- Sc2Zr3Zn2 (R3m, no. 160): DFT-PBEsol density of states within about 0.4 eV of the Fermi level 0.766 states/eV per atom